DFT results

According to PBE, NiAgIn [P3m1] has a density of states N(E) averaged over approximately E_F ± 0.4 eV of 0.499 states/eV per atom.

At the PBE level, Al3P2As [Pmn21] shows a cell length a of 3.946 Å, a b-axis length of 11.85 Å, a unit cell dimension c of 5.571 Å, a ρ_calc of 2.777 g/cc and a nearest-neighbor distance averaged over all atoms of 2.397 Å.

According to PBEsol, LaCo2P2 [I4/mmm] (on the lattice of LaCo2B2) has a density of states N(E) averaged over approximately E_F ± 0.2 eV of 0.777 states/eV per atom.

At the PBEsol level, SnSi2O6 [C2] (remark: doubtful) shows a directionally averaged hole effective mass (harmonic mean) of 3.021 m₀.